Compound & Space group & Functional & net spin moment [Bohr magnetons per atom] \\
\hline
NaLiSe & Pnma, No. 62 & r2SCAN+rVV10 & 0.00 \\
CsNaS3 & Cmc21 & r2SCAN+rVV10 & 0.00 \\
Pb$_3$CdSe$_4$ & R$\bar{3}$m, No. 166 & r2SCAN+rVV10 & 0.00 \\
MgCu2-type HfMo$_2$ & - & r²SCAN & 0.00 \\